[ωB97M-V/C-PCM//B3LYP-D4] aqueous Ge(OH)F2-OGe(OH)3 + H2O2 reaction (Ge–O cleaved, etchant O–O bond preserved, GeO2 cluster model), extra explicit waters: 3, etchant: 1 M, mechanism: associative (remark: this method missed its lab check): ΔG(separated reactants → reactant complex) at 25 °C = 16.1 kJ/mol, activation free energy from the separated reactants to the first transition state (Ge–O bond formation) at 25 °C = 19.3 kJ/mol, relative Gibbs energy of intermediate 1 (adduct, 25 °C, separated reactants = 0) = 8.0 kJ/mol, ΔG_TS2 relative to the free reactants (Ge-O bond forming, T = 25 °C) = 23.8 kJ/mol, G(INT2, adduct) − G(separated reactants) at 25 °C = 9.5 kJ/mol, G(TS3, H transfer) − G(isolated reactants) at 25 °C = 14.1 kJ/mol
[DLPNO-CCSD(T)/CBS//B3LYP-D4 plus ωB97M-V/SMD solvation] Si–N bond-breaking reaction of Si(NH2)3-NH2 (a cluster representing silicon nitride) with F⁻ and NH4⁺ in water, 3 additional explicit water molecules, 1 M preassociated etchant, associative pathway (remark: this method missed its lab check): ΔG(separated reactants → reactant complex) at 25 °C = 22.5 kJ/mol, activation free energy from the separated reactants to the first transition state (Si–F bond formation) at 25 °C = 42.5 kJ/mol, relative Gibbs energy of intermediate 1 (adduct, 25 °C, separated reactants = 0) = -14.4 kJ/mol, G(INT2, adduct) − G(separated reactants) at 25 °C = -13.4 kJ/mol, ΔG of TS2 vs. separated reactants (Si–N cleavage, 25 °C) = 1.5 kJ/mol, Gibbs energy ΔG of the post-reactive complex relative to the reactants at infinite separation (25 °C) = -53.8 kJ/mol
[LC-ωPBE-D3(BJ)/SMD//B3LYP-D4] In–O bond-breaking reaction of the In2O3 model cluster In(OH)2(H2O)-OIn(OH)2(H2O) with HO2⁻ (O–O bond retained) in water, extra explicit waters: 3, etchant: 1 M, path: new group binds to the metal first (remark: this method missed its lab check; includes the metal's uptake of water; the metal may hold too few waters; forms with a further bridge, which can be much lower, were left out): ΔG(separated reactants → reactant complex) at 25 °C = -60.9 kJ/mol, free-energy difference at 25 °C (first intermediate, with the bond intact and a non-water entering group attached to the metal, minus separated reactants) = -55.7 kJ/mol, Gibbs energy ΔG at 25 °C of transition state 2 (2 hydrogen transfers) referenced to infinitely separated reactants = -52.5 kJ/mol, relative Gibbs energy ΔG of INT2 (bond uncleaved, incoming non-water group bound to the metal, 25 °C, separated reactants as zero) = -61.0 kJ/mol, ΔG‡ for In-O bond cleavage via TS3 measured from the separated reactants at 25 °C = -24.1 kJ/mol, Gibbs energy ΔG of the post-reactive complex relative to the reactants at infinite separation (25 °C) = -35.8 kJ/mol
[r2SCAN-D4/SMD//B3LYP-D4] aqueous wet-etch step in which water, with help from H3PO4, breaks the Si-O bond of the low-k OSG model Si(CH3)2(OH)-OSiH3, extra explicit waters: 3, etchant: 1 M, mechanism: associative (remark: this method missed its lab check): ΔG(separated reactants → reactant complex) at 25 °C = 16.6 kJ/mol, Gibbs free energy of the first transition state (Si-O bond formation and 2 H transfers) relative to the separated reactants at 25 °C = 92.3 kJ/mol, free energy ΔG of the reaction intermediate referenced to infinitely separated reactants (adduct, 25 °C) = 94.6 kJ/mol, G_rel of transition state 2 (H transfer and Si–O bond rupture, 25 °C, zero at the isolated reactants) = 94.5 kJ/mol, Gibbs energy ΔG of the post-reactive complex relative to the reactants at infinite separation (25 °C) = 14.4 kJ/mol
[PBE0-D3(BJ)/SMD//B3LYP-D4] Si–Cl scission by aqueous OH⁻ in Si(OSiH3)3-Cl (cluster model for residual chlorine in SiO2), direct mechanism with no adduct intermediate, 3 additional explicit waters, etchant concentration 1 mol/L (remark: this method missed its lab check): ΔG(separated reactants → reactant complex) at 25 °C = 40.9 kJ/mol, Gibbs free energy of the transition state (Si–O formation, Si–Cl cleavage) relative to the separated reactants at 25 °C = 55.3 kJ/mol, Gibbs energy ΔG of the post-reactive complex relative to the reactants at infinite separation (25 °C) = -97.8 kJ/mol
[LC-ωPBE-D3(BJ)/SMD//B3LYP-D4] cleavage of the Si–N bond of Si(NH2)2-NH in cyclic Si(NH2)2NH(SiH2NH)2, a cluster model for silicon nitride, by aqueous OH⁻, extra explicit waters: 3, etchant: 1 M, mechanism: associative (remark: this method missed its lab check): ΔG(separated reactants → reactant complex) at 25 °C = 34.0 kJ/mol, activation free energy from the separated reactants to the first transition state (Si–O bond formation) at 25 °C = 65.9 kJ/mol, relative Gibbs energy of intermediate 1 (adduct, 25 °C, separated reactants = 0) = 39.1 kJ/mol, Gibbs free energy change from the isolated reactants to the second transition state (hydrogen transfer) at 25 °C = 55.6 kJ/mol, G(INT2, adduct) − G(separated reactants) at 25 °C = 23.8 kJ/mol, ΔG(INT3, adduct) vs. separated reactants at 25 °C = 65.4 kJ/mol
[LC-ωPBE-D3(BJ)/SMD//B3LYP-D4] aqueous cleavage of the Si-O bond of Si(C2H5)(OH)2-OSiH3 (a cluster model of a low-k film or a silane's monolayer) by HF, extra explicit waters: 3, etchant: 1 M, mechanism: associative (remark: this method missed its lab check): ΔG(separated reactants → reactant complex) at 25 °C = 21.9 kJ/mol, relative Gibbs energy of intermediate 1 (adduct, 25 °C, separated reactants = 0) = 72.7 kJ/mol, G(INT2, adduct) − G(separated reactants) at 25 °C = 50.8 kJ/mol, Gibbs energy ΔG of the post-reactive complex relative to the reactants at infinite separation (25 °C) = 16.8 kJ/mol
[ωB97M-V/SMD//B3LYP-D4] rupture of the Sn–O linkage of Sn(OH)3–OSi(OH)3 (a molecular model of tin silicate) on reaction with HF in water, extra explicit waters: 3, etchant: 1 M, path: new group binds to the metal first (remark: this method missed its lab check; includes the metal's uptake of water; the metal may hold too few waters; forms with a further bridge, which can be much lower, were left out): ΔG(separated reactants → reactant complex) at 25 °C = -45.6 kJ/mol, Gibbs free energy of the first transition state (Sn-F bond formation and 2 H transfers) relative to the separated reactants at 25 °C = -0.1 kJ/mol, free energy at 25 °C of the intermediate with the bond unbroken and a new non-aqua ligand on the metal centre, relative to the isolated reactants = -40.9 kJ/mol, ΔG of TS2 vs. separated reactants (Sn–O cleavage, 25 °C) = -21.5 kJ/mol, Gibbs energy ΔG of the post-reactive complex relative to the reactants at infinite separation (25 °C) = -51.7 kJ/mol
[ωB97M-V/SMD//B3LYP-D4] reaction of Si(OH)3–OSiH3 (model compound for SiO2) with HF and the H3O⁺ ion that cleaves the Si–O linkage in water, 3 additional explicit water molecules, 1 M preassociated etchant, associative pathway (remark: this method missed its lab check): ΔG(separated reactants → reactant complex) at 25 °C = 25.9 kJ/mol, first transition-state free energy with respect to infinitely separated reactants (silicon–fluorine bond formation and hydrogen transfer, 25 °C) = 62.5 kJ/mol, relative Gibbs energy of intermediate 1 (adduct, 25 °C, separated reactants = 0) = 44.3 kJ/mol, Gibbs free energy change from the isolated reactants to the second transition state (hydrogen transfer) at 25 °C = 48.2 kJ/mol, G(INT2, adduct) − G(separated reactants) at 25 °C = 37.5 kJ/mol, ΔG‡ for Si-O bond cleavage via TS3 measured from the separated reactants at 25 °C = 39.6 kJ/mol
[DLPNO-CCSD(T)/CBS//B3LYP-D4 plus ωB97M-V/SMD solvation] breaking of the Si–Cl bond in SiH3-Cl by aqueous OH⁻, direct mechanism with no adduct intermediate, 3 additional explicit waters, etchant concentration 1 mol/L (remark: this method missed its lab check): ΔG(separated reactants → reactant complex) at 25 °C = 33.9 kJ/mol, Gibbs energy ΔG of the post-reactive complex relative to the reactants at infinite separation (25 °C) = -91.9 kJ/mol
[LC-ωPBE-D3(BJ)/SMD//B3LYP-D4] hydrolysis of the Si-H bond of Si(GeH3)2(OH)-H (SiGe cluster model) in water, microsolvated by 3 additional waters, in pure water, associative channel (remark: this method missed its lab check): ΔG(separated reactants → reactant complex) at 25 °C = 9.2 kJ/mol, free energy ΔG of the reaction intermediate referenced to infinitely separated reactants (adduct, 25 °C) = 96.5 kJ/mol, ΔG‡ of TS2 (Si–H scission with H transfer, 25 °C) measured from the separated reactants = 103.1 kJ/mol, Gibbs energy ΔG of the post-reactive complex relative to the reactants at infinite separation (25 °C) = -60.2 kJ/mol
[LC-ωPBE-D3(BJ)/SMD//B3LYP-D4] the aqueous cleavage of the Si-O bond of Si(CH3)2(OH)-OH (a cluster model of a low-k organosilicate) by F⁻, 3 further explicit waters, etchant at 1 mol/L, associative path (remark: this method missed its lab check): ΔG(separated reactants → reactant complex) at 25 °C = 28.5 kJ/mol, activation free energy from the separated reactants to the first transition state (Si–F bond formation) at 25 °C = 87.9 kJ/mol, free energy ΔG of the reaction intermediate referenced to infinitely separated reactants (adduct, 25 °C) = 71.1 kJ/mol, ΔG of TS2 vs. separated reactants (Si–O cleavage, 25 °C) = 105.9 kJ/mol, Gibbs energy ΔG of the post-reactive complex relative to the reactants at infinite separation (25 °C) = 39.9 kJ/mol
[r2SCAN-D4/SMD//B3LYP-D4] aqueous cleavage of the B-N bond of B(OH)2-NHBH2 (a cluster model of boron nitride) by F⁻, extra explicit waters: 3, etchant: 1 M, mechanism: associative (remark: this method missed its lab check): ΔG(separated reactants → reactant complex) at 25 °C = 16.1 kJ/mol, activation free energy from the separated reactants to the first transition state (B–F bond formation) at 25 °C = 45.9 kJ/mol, free energy ΔG of the reaction intermediate referenced to infinitely separated reactants (adduct, 25 °C) = 24.9 kJ/mol, G_rel of transition state 2 (H transfer and B–N bond rupture, 25 °C, zero at the isolated reactants) = 102.2 kJ/mol, Gibbs energy ΔG of the post-reactive complex relative to the reactants at infinite separation (25 °C) = -10.6 kJ/mol
[LC-ωPBE-D3(BJ)/SMD//B3LYP-D4] HF2⁻-mediated Si–O bond breaking with NH4⁺ participation in the SiO2 model compound SiF3-OSiH3 in water, 3 additional explicit water molecules, 1 M preassociated etchant, associative pathway (remark: this method missed its lab check): ΔG(separated reactants → reactant complex) at 25 °C = 24.1 kJ/mol, first transition-state free energy with respect to infinitely separated reactants (silicon–fluorine bond formation and hydrogen transfer, 25 °C) = 28.6 kJ/mol, relative Gibbs energy of intermediate 1 (adduct, 25 °C, separated reactants = 0) = -14.4 kJ/mol, Gibbs energy at 25 °C of the 2nd TS (Si–F bond formation, 3 hydrogen transfers) minus that of the separated reactants = 8.4 kJ/mol, G(INT2, adduct) − G(separated reactants) at 25 °C = -31.2 kJ/mol, ΔG‡ for Si-O bond cleavage via TS3 measured from the separated reactants at 25 °C = -8.6 kJ/mol
[PBE0-D3(BJ)/SMD//B3LYP-D4] Si–O bond cleavage in the silicon oxynitride cluster model Si(NHSiH3)2(OH)-OSiH3 by H3PO4 in aqueous solution, extra explicit waters: 3, etchant: 1 M, mechanism: associative (remark: this method missed its lab check): ΔG(separated reactants → reactant complex) at 25 °C = 9.7 kJ/mol, activation free energy from the separated reactants to the first transition state (Si–O bond formation) at 25 °C = 47.0 kJ/mol, relative Gibbs energy of intermediate 1 (adduct, 25 °C, separated reactants = 0) = 10.0 kJ/mol, Gibbs free energy change from the isolated reactants to the second transition state (hydrogen transfer) at 25 °C = 17.7 kJ/mol, G(INT2, adduct) − G(separated reactants) at 25 °C = 1.1 kJ/mol, Gibbs free energy of TS3 (Si-O bond formation) relative to the separated reactants at 25 °C = 45.8 kJ/mol
[ωB97M-V/C-PCM//B3LYP-D4] aqueous cleavage of the Si-O bond of Si(C2H5)(OH)2-OSiH3 (a cluster model of a low-k film or a silane's monolayer) by H3PO4, extra explicit waters: 3, etchant: 1 M, mechanism: associative (remark: this method missed its lab check): ΔG(separated reactants → reactant complex) at 25 °C = 15.6 kJ/mol, first transition-state free energy with respect to infinitely separated reactants (silicon–oxygen bond formation and hydrogen transfer, 25 °C) = 78.0 kJ/mol, free energy ΔG of the reaction intermediate referenced to infinitely separated reactants (adduct, 25 °C) = 55.7 kJ/mol, free energy at 25 °C of the transition state TS2 for Si–O cleavage with 3-fold H transfer relative to the reactants at infinite separation = 85.5 kJ/mol, Gibbs energy ΔG of the post-reactive complex relative to the reactants at infinite separation (25 °C) = 39.1 kJ/mol
[LC-ωPBE-D3(BJ)/SMD//B3LYP-D4] reaction of B(OH)2–NHSiH3 (model compound for SiBN) with HF and the H3O⁺ ion that cleaves the B–N linkage in water, 3 additional explicit water molecules, 1 M preassociated etchant, associative pathway (remark: this method missed its lab check): ΔG(separated reactants → reactant complex) at 25 °C = 30.6 kJ/mol, first transition-state free energy with respect to infinitely separated reactants (boron–fluorine bond formation and hydrogen transfer, 25 °C) = 40.4 kJ/mol, free energy ΔG of the reaction intermediate referenced to infinitely separated reactants (adduct, 25 °C) = -15.0 kJ/mol, ΔG of TS2 vs. separated reactants (B–N cleavage, 25 °C) = 17.0 kJ/mol, Gibbs energy ΔG of the post-reactive complex relative to the reactants at infinite separation (25 °C) = -28.9 kJ/mol
[ωB97M-V/SMD//B3LYP-D4] aqueous-phase H2O2/HF oxidation of the Si–Si bond in a Si(OH)3-SiH3 cluster representing silicon, microsolvated by 3 additional waters, 1 M etchant with its components preassociated, oxidation via a stepwise route (remark: this method missed its lab check): ΔG(separated reactants → reactant complex) at 25 °C = 16.2 kJ/mol, first transition-state free energy with respect to infinitely separated reactants (silicon–oxygen bond formation and hydrogen transfer, 25 °C) = 69.0 kJ/mol, free energy ΔG of the reaction intermediate referenced to infinitely separated reactants (adduct, 25 °C) = 66.1 kJ/mol, ΔG(isolated reactants → TS2) at 25 °C (Si-O formation, Si-Si and O-O cleavage and 2 H transfers in TS2) = 98.6 kJ/mol, Gibbs energy ΔG of the post-reactive complex relative to the reactants at infinite separation (25 °C) = -539.7 kJ/mol
[PBE0-D3(BJ)/SMD//B3LYP-D4] the aqueous oxidation of the Si-Si bond of Si(OH)-Si across the dimer of a nine-atom cage cut from Si(100) and capped with H (a cluster model of silicon) by H2O2, 3 further explicit waters, etchant at 1 mol/L, multistep oxidation (remark: this method missed its lab check): ΔG(separated reactants → reactant complex) at 25 °C = 18.4 kJ/mol, free energy ΔG of the reaction intermediate referenced to infinitely separated reactants (adduct, 25 °C) = 72.6 kJ/mol, ΔG(isolated reactants → TS2) at 25 °C (Si-O formation, Si-Si and O-O cleavage and 2 H transfers in TS2) = 78.4 kJ/mol, Gibbs energy ΔG of the post-reactive complex relative to the reactants at infinite separation (25 °C) = -467.9 kJ/mol
[PBE0-D3(BJ)/SMD//B3LYP-D4] the aqueous cleavage of the Zr-N bond of Zr(OH)3-NHZr(OH)3 (a cluster model of the oxidised surface of a nitride of Zr) by H2O2 (keeping its O-O bond), 3 further explicit waters, etchant at 1 mol/L, a path on which the metal first binds the new group (remark: this method missed its lab check; includes the metal's uptake of water; the metal may hold too few waters; forms with a further bridge, which can be much lower, were left out): ΔG(separated reactants → reactant complex) at 25 °C = -111.2 kJ/mol, free-energy difference at 25 °C (first intermediate, with the bond intact and a non-water entering group attached to the metal, minus separated reactants) = -116.4 kJ/mol, Gibbs energy ΔG at 25 °C of transition state 2 (2 hydrogen transfers) referenced to infinitely separated reactants = -77.6 kJ/mol, relative Gibbs energy ΔG of INT2 (bond uncleaved, incoming non-water group bound to the metal, 25 °C, separated reactants as zero) = -135.1 kJ/mol, free energy of intermediate 3 with respect to the isolated reactants at 25 °C (bond not yet cleaved, metal bearing a new group other than water) = -138.5 kJ/mol, Gibbs energy ΔG of the post-reactive complex relative to the reactants at infinite separation (25 °C) = -181.9 kJ/mol
[ωB97M-V/SMD//B3LYP-D4] the aqueous cleavage of the Si-N bond of Si(NH2)3-NHBH2 (a cluster model of SiBN) by F⁻, 3 further explicit waters, etchant at 1 mol/L, associative path (remark: this method missed its lab check): ΔG(separated reactants → reactant complex) at 25 °C = 26.0 kJ/mol, activation free energy from the separated reactants to the first transition state (Si–F bond formation) at 25 °C = 68.4 kJ/mol, free energy ΔG of the reaction intermediate referenced to infinitely separated reactants (adduct, 25 °C) = 40.5 kJ/mol, G_rel of transition state 2 (H transfer and Si–N bond rupture, 25 °C, zero at the isolated reactants) = 114.9 kJ/mol, Gibbs energy ΔG of the post-reactive complex relative to the reactants at infinite separation (25 °C) = -12.7 kJ/mol
[ωB97M-V/SMD//B3LYP-D4] reaction in water of the H2PO4⁻ anion with the silicon nitride model compound SiF3-NHSiH3 to break the Si–N bond, extra explicit waters: 3, etchant: 1 M, mechanism: associative (remark: this method missed its lab check): ΔG(separated reactants → reactant complex) at 25 °C = 18.2 kJ/mol, activation free energy from the separated reactants to the first transition state (Si–O bond formation) at 25 °C = 22.8 kJ/mol, relative Gibbs energy of intermediate 1 (adduct, 25 °C, separated reactants = 0) = -21.9 kJ/mol, Gibbs energy ΔG at 25 °C of transition state 2 (2 hydrogen transfers) referenced to infinitely separated reactants = 17.4 kJ/mol, G(INT2, adduct) − G(separated reactants) at 25 °C = -15.3 kJ/mol, TS3 free energy relative to the reactants at infinite separation (Si-O bond-forming step with H transfer, T = 25 °C) = 4.4 kJ/mol
[ωB97M-V/C-PCM//B3LYP-D4] the aqueous cleavage of the Si-Si bond of SiF3-Si(SiH3)3 (a cluster model of silicon) by water, 3 further explicit waters, in pure water, associative path (remark: this method missed its lab check): ΔG(separated reactants → reactant complex) at 25 °C = 24.5 kJ/mol, first transition-state free energy with respect to infinitely separated reactants (silicon–oxygen bond formation and hydrogen transfer, 25 °C) = 54.1 kJ/mol, relative Gibbs energy of intermediate 1 (adduct, 25 °C, separated reactants = 0) = 24.1 kJ/mol, G(TS2) − G(separated reactants) for the Si–Si bond-breaking step at 25 °C = 90.4 kJ/mol, G_rel of intermediate 2 after bond scission and attachment of a new group to the center (25 °C, reference: separated reactants) = 68.5 kJ/mol, Gibbs free energy of TS3 (3 H transfers) relative to the separated reactants at 25 °C = 75.2 kJ/mol
[r2SCAN-D4/SMD//B3LYP-D4] aqueous cleavage of the Si-N bond of Si(OSi(OH)3)(OH)2-NHSiH3 (a cluster model of nitride with silica on it) by water, microsolvated by 3 additional waters, in pure water, associative channel (remark: this method missed its lab check): ΔG(separated reactants → reactant complex) at 25 °C = -5.7 kJ/mol, activation free energy from the separated reactants to the first transition state (Si–O bond formation) at 25 °C = 64.3 kJ/mol, relative Gibbs energy of intermediate 1 (adduct, 25 °C, separated reactants = 0) = 55.8 kJ/mol, G(INT2, adduct) − G(separated reactants) at 25 °C = 11.5 kJ/mol, ΔG‡ for Si-N bond cleavage via TS3 measured from the separated reactants at 25 °C = 14.3 kJ/mol, Gibbs energy ΔG of the post-reactive complex relative to the reactants at infinite separation (25 °C) = -36.5 kJ/mol